Calculated properties

crystal; system; theory; remark; result
intermediate formed when RhF6 undergoes gas-phase ligand exchange with AlCl3 to yield RhClF5 and AlCl2F; quartet, whose only reacting bonds are the old Rh-F and the new Al-F; ωB97X-D3(BJ); -; "S_rel (298 K, 1 bar, separated reactants as zero) -120.7 J/(mol K); F···Al separation in the shorter of the additional bonds joining the reactants 1.78 Å; Mayer bond order of the shorter additional F-Al bond between the two reactants 0.69; length of the longer additional bond between the reactants (F-Al) 1.79 Å; MBO(F–Al) for the longer additional inter-reactant bond 0.69; net charge of the first reactant fragment from Hirshfeld population analysis -0.49 e"
reactant-side complex on the gas-phase abstraction pathway from IrCl3 + H to IrCl2 + HCl; on the quartet potential energy surface; ωB97X-D3(BJ); -; "S_rel (298 K, 1 bar, separated reactants as zero) -102.1 J/(mol K); r(Ir–H) for the extra bond linking the two reactants 1.58 Å; Mayer bond order for the additional inter-reactant Ir-H bond 0.89; net charge of the first reactant fragment from Hirshfeld population analysis -0.01 e; net spin population (α − β) on the first reactant moiety 2.95"
reactant complex of the gas-phase reaction HfCpCl3 + cyclo[OSiH2OSiH2] → Hf(OSiH2OSiH2(cyclo[CHCHCHCHCH]))Cl3; "singlet; second reactant: a molecular model of a siloxane ring of two Si; surface modeled: silica"; ωB97X-D3(BJ); -; "S_rel (298 K, 1 bar, separated reactants as zero) -180.5 J/(mol K); Cl···Si separation in the shorter of the additional bonds joining the reactants 2.96 Å; Mayer bond order of the shorter additional Cl-Si bond between the two reactants 0.17; length of the longer additional bond between the reactants (Cl-Si) 2.97 Å; MBO(Cl–Si) for the longer additional inter-reactant bond 0.17; net charge of the first reactant fragment from Hirshfeld population analysis -0.05 e"
reactant complex of the gas-phase ligand exchange Ru(EtCp)(dmpd) + Al(CH3)3 → Ru(dmpd)(CH3) + Al(EtCp)(CH3)2; "singlet; dmpd: 2,4-dimethylpentadienyl"; ωB97X-D3(BJ); -; "S_rel (298 K, 1 bar, separated reactants as zero) -200.0 J/(mol K); r(Ru–Al) for the extra bond linking the two reactants 2.89 Å; Mayer bond order for the additional inter-reactant Ru-Al bond 0.13; net charge of the first reactant fragment from Hirshfeld population analysis 0.37 e"
product-side complex on the gas-phase ligand-exchange pathway from B(CH3)3 + AlCl3 to BCl(CH3)2 + Al(CH3)Cl2; S = 0; ωB97X-D3(BJ); -; "S_rel (298 K, 1 bar, separated reactants as zero) -138.3 J/(mol K); net charge of the first reactant fragment from Hirshfeld population analysis 0.04 e"
reactant complex of the gas-phase reaction MoH2Cp2 + Si(OH)2(OSiH3)2 → MoH(OSi(OH)(OSiH3)2)Cp2 + H2; "singlet; second reactant: a molecular model of a geminal silanol; surface modeled: silica"; ωB97X-D3(BJ); -; "S_rel (298 K, 1 bar, separated reactants as zero) -185.4 J/(mol K); net charge of the first reactant fragment from Hirshfeld population analysis 0.15 e"
reactant complex of the gas-phase reaction HfCp2Cl2 + B(OH)(OSiH3)2 → Hf(OB(OSiH3)2)Cp2Cl + HCl; "singlet; second reactant: a molecular model of boron's hydroxyl; surface modeled: silica"; ωB97X-D3(BJ); -; "S_rel (298 K, 1 bar, separated reactants as zero) -173.9 J/(mol K); net charge of the first reactant fragment from Hirshfeld population analysis 0.06 e"
reactant complex (RC) for the ligand-exchange reaction Ta(CH3)3Cl2 + AlH3 → TaH(CH3)2Cl2 + AlH2(CH3) in the gas phase; S = 0; ωB97X-D3(BJ); -; "S_rel (298 K, 1 bar, separated reactants as zero) -158.0 J/(mol K); r(Ta–Al) for the extra bond linking the two reactants 3.11 Å; Mayer bond order for the additional inter-reactant Ta-Al bond 0.23; r(Cl–Al) for the extra bond linking the two reactants 2.23 Å; Mayer bond order for the additional inter-reactant Cl-Al bond 0.73; net charge of the first reactant fragment from Hirshfeld population analysis 0.08 e"
the product complex of the gas-phase ligand exchange AlH(CH3)2 + Zn(C2H5)2 → Al(C2H5)(CH3)2 + ZnH(C2H5); singlet; ωB97X-D3(BJ); -; "S_rel (298 K, 1 bar, separated reactants as zero) -180.0 J/(mol K); r(Al–Zn) for the extra bond linking the two reactants 2.52 Å; Mayer bond order for the additional inter-reactant Al-Zn bond 0.20; r(C–Zn) for the extra bond linking the two reactants 2.25 Å; Mayer bond order for the additional inter-reactant C-Zn bond 0.41; net charge of the first reactant fragment from Hirshfeld population analysis -0.04 e"
pre-reaction complex of the gas-phase reaction Si(CH3)3(OCH3) + Si(O)(OSiH3)3 → Si(CH2)(CH3)2(OCH3) + Si(OH)(OSiH3)3; "doublet; second reactant: a molecular model of a non-bridging oxygen, which is an Si-O radical; surface modeled: silica"; ωB97X-D3(BJ); -; "S_rel (298 K, 1 bar, separated reactants as zero) -216.4 J/(mol K); net charge of the first reactant fragment from Hirshfeld population analysis 0.14 e; net spin population (α − β) on the first reactant moiety 0.10"
reactant complex of the gas-phase oxidative addition MoCp(CO)(NO) + Si2H6 → Mo(SiH3)2Cp(CO)(NO); S = 0; ωB97X-D3(BJ) (ωB97X-V for some structures); -; S_rel (298 K, 1 bar, separated reactants as zero) -174.0 J/(mol K)
reactant complex of the gas-phase ligand exchange Ir(acac)(CO)2 + AlH3 → IrH(CO)2 + AlH2(acac); "singlet; acac: acetylacetonate"; ωB97X-D3(BJ); -; "S_rel (298 K, 1 bar, separated reactants as zero) -140.6 J/(mol K); net charge of the first reactant fragment from Hirshfeld population analysis 0.31 e"
AlH(CH3)2···OH pre-reaction complex for gas-phase abstraction leading to Al(CH3)2 + H2O; S = 1/2; ωB97X-D3(BJ); -; "S_rel (298 K, 1 bar, separated reactants as zero) -120.1 J/(mol K); r(Al–O) for the extra bond linking the two reactants 1.72 Å; Mayer bond order for the additional inter-reactant Al-O bond 1.15; net charge of the first reactant fragment from Hirshfeld population analysis 0.26 e; net spin population (α − β) on the first reactant moiety 0.97"
reactant complex of the gas-phase ligand exchange Mo(CH2CHCH2)Cp(CO)2 + AlCl3 → MoCpCl(CO)2 + Al(CH2CHCH2)Cl2; S = 0; ωB97X-D3(BJ); -; "S_rel (298 K, 1 bar, separated reactants as zero) -171.6 J/(mol K); r(O–Al) for the extra bond linking the two reactants 1.90 Å; Mayer bond order for the additional inter-reactant O-Al bond 0.58; net charge of the first reactant fragment from Hirshfeld population analysis 0.32 e"
reactant complex of the gas-phase abstraction Ir(acac)(CO)2 + NH2 → Ir(CH3C(O)CHC(CH2)O)(CO)2 + NH3; "doublet; acac: acetylacetonate"; ωB97X-D3(BJ); -; "S_rel (298 K, 1 bar, separated reactants as zero) -100.6 J/(mol K); net charge of the first reactant fragment from Hirshfeld population analysis 0.02 e; net spin population (α − β) on the first reactant moiety 0.03"
reactant complex of the gas-phase abstraction Rh(EtCp)(chd) + H → Rh(cyclo[C(CHCH3)CHCHCHCH])(chd) + H2; "doublet; chd: 1,3-cyclohexadiene"; ωB97X-D3(BJ); -; "S_rel (298 K, 1 bar, separated reactants as zero) -90.3 J/(mol K); r(Rh–H) for the extra bond linking the two reactants 1.56 Å; Mayer bond order for the additional inter-reactant Rh-H bond 0.88; net charge of the first reactant fragment from Hirshfeld population analysis 0.10 e; net spin population (α − β) on the first reactant moiety 0.98"
intermediate of the gas-phase oxygen transfer Co(CO)3 + N2O → CoO(CO)3 + N2; doublet, with both the old and the new bonds; ωB97X-D3(BJ); spin-contaminated; "S_rel (298 K, 1 bar, separated reactants as zero) -118.0 J/(mol K); r(Co–N) for the extra bond linking the two reactants 2.37 Å; Mayer bond order for the additional inter-reactant Co-N bond 0.25; net charge of the first reactant fragment from Hirshfeld population analysis 0.39 e; net spin population (α − β) on the first reactant moiety 1.78"
reactant adduct in the vapor-phase protolysis step SiH2Cl2 + HN(CH3)2 → SiH2ClN(CH3)2 + HCl; S = 0; ωB97X-D3(BJ); -; "S_rel (298 K, 1 bar, separated reactants as zero) -159.5 J/(mol K); net charge of the first reactant fragment from Hirshfeld population analysis -0.26 e"
the reactant complex of the gas-phase protolysis CoCl2 + HI → CoClI + HCl; quartet; ωB97X-D3(BJ); -; "S_rel (298 K, 1 bar, separated reactants as zero) -102.8 J/(mol K); net charge of the first reactant fragment from Hirshfeld population analysis -0.27 e; net spin population (α − β) on the first reactant moiety 2.92"
reactant complex of the gas-phase oxidative addition CoCp(CO) + SiH2Cl2 → Co(SiH2Cl)CpCl(CO); triplet state; ωB97X-D3(BJ) (ωB97X-V for some structures); -; S_rel (298 K, 1 bar, separated reactants as zero) -143.6 J/(mol K)
intermediate formed when SiH4 oxidatively adds to CuCl in the gas phase to afford CuH(SiH3)Cl; in the singlet state, with the new bonds and those yet to be cleaved; ωB97X-D3(BJ); -; "S_rel (298 K, 1 bar, separated reactants as zero) -106.6 J/(mol K); net charge of the first reactant fragment from Hirshfeld population analysis -0.11 e"
pre-reaction complex of the gas-phase insertion MoCl5 + SiH2 → Mo(SiH2Cl)Cl4; S = 1/2; ωB97X-D3(BJ); -; "S_rel (298 K, 1 bar, separated reactants as zero) -156.3 J/(mol K); r(Mo–H) for the extra bond linking the two reactants 1.81 Å; Mayer bond order for the additional inter-reactant Mo-H bond 0.52; net charge of the first reactant fragment from Hirshfeld population analysis 0.00 e; net spin population (α − β) on the first reactant moiety 1.06"
reactant complex of the gas-phase reaction Hf(CH3O)(MeCp)2(CH3) + HOSiH2OSiH2OH → Hf(OSiH2OSiH2OH)(MeCp)2(CH3) + CH3OH; "singlet; second reactant: a molecular model of a pair of neighbouring silanols; surface modeled: silica"; ωB97X-D3(BJ); -; "S_rel (298 K, 1 bar, separated reactants as zero) -209.5 J/(mol K); net charge of the first reactant fragment from Hirshfeld population analysis 0.19 e"
product complex of the gas-phase protolysis Cu(hfac)(vtms) + HCl → Cu(vtms)Cl + Hhfac; "singlet; Hhfac: hexafluoroacetylacetone (enol), hfac: hexafluoroacetylacetonate, vtms: vinyltrimethylsilane, SiC5H12"; ωB97X-D3(BJ); -; "S_rel (298 K, 1 bar, separated reactants as zero) -134.5 J/(mol K); net charge of the first reactant fragment from Hirshfeld population analysis 0.24 e"
intermediate formed when SiH2Cl2 oxidatively adds to CuCl in the gas phase to afford Cu(SiH2Cl)Cl2; S = 0, old bonds retained and new bonds formed, not on the reaction path; ωB97X-D3(BJ); -; "S_rel (298 K, 1 bar, separated reactants as zero) -134.3 J/(mol K); net charge of the first reactant fragment from Hirshfeld population analysis -0.16 e"
product complex of the gas-phase abstraction TiCpCl3 + CH3 → TiCpCl2 + CH3Cl; S = 1/2; ωB97X-D3(BJ); -; "S_rel (298 K, 1 bar, separated reactants as zero) -143.4 J/(mol K); net charge of the first reactant fragment from Hirshfeld population analysis -0.16 e; net spin population (α − β) on the first reactant moiety 1.00"
pre-reaction complex of the gas-phase insertion CuCl + SiF2 → Cu(SiClF2); S = 0; ωB97X-D3(BJ); -; "S_rel (298 K, 1 bar, separated reactants as zero) -143.9 J/(mol K); net charge of the first reactant fragment from Hirshfeld population analysis -0.14 e"
reactant-side complex on the gas-phase abstraction pathway from RuCl2(CO)3 + H to RuCl(CO)3 + HCl; S = 1/2; ωB97X-D3(BJ); -; "S_rel (298 K, 1 bar, separated reactants as zero) -94.9 J/(mol K); r(Ru–H) for the extra bond linking the two reactants 1.59 Å; Mayer bond order for the additional inter-reactant Ru-H bond 0.88; net charge of the first reactant fragment from Hirshfeld population analysis 0.06 e; net spin population (α − β) on the first reactant moiety 1.00"
product complex of the gas-phase ligand exchange TaCl5 + Al(N(CH3)2)3 → Ta(N(CH3)2)Cl4 + Al(N(CH3)2)2Cl; S = 0; ωB97X-D3(BJ); -; "S_rel (298 K, 1 bar, separated reactants as zero) -219.3 J/(mol K); r(Ta–N) for the extra bond linking the two reactants 2.22 Å; Mayer bond order for the additional inter-reactant Ta-N bond 0.66; net charge of the first reactant fragment from Hirshfeld population analysis -0.11 e"
product complex of the gas-phase silylation Pt(acac)2 + SiH4 → Pt(SiH3)(acac) + Hacac; "singlet; Hacac: acetylacetone (enol), acac: acetylacetonate"; ωB97X-D3(BJ); -; "S_rel (298 K, 1 bar, separated reactants as zero) -115.1 J/(mol K); r(Pt–H) for the extra bond linking the two reactants 2.03 Å; Mayer bond order for the additional inter-reactant Pt-H bond 0.30; net charge of the first reactant fragment from Hirshfeld population analysis 0.09 e"
reactant complex of the gas-phase ligand exchange Pt(MeCp)(CH3)3 + Al(CH3)2Cl → Pt(MeCp)(CH3)2Cl + Al(CH3)3; S = 0; ωB97X-D3(BJ); -; "S_rel (298 K, 1 bar, separated reactants as zero) -226.3 J/(mol K); r(Pt–Al) for the extra bond linking the two reactants 2.89 Å; Mayer bond order for the additional inter-reactant Pt-Al bond 0.17; net charge of the first reactant fragment from Hirshfeld population analysis 0.30 e"
reactant complex (RC) for the ligand-exchange reaction Ta(CH3)3Cl2 + SiH2Cl2 → Ta(CH3)2Cl3 + SiH2ClCH3 in the gas phase; S = 0; ωB97X-D3(BJ); -; "S_rel (298 K, 1 bar, separated reactants as zero) -144.9 J/(mol K); net charge of the first reactant fragment from Hirshfeld population analysis -0.01 e"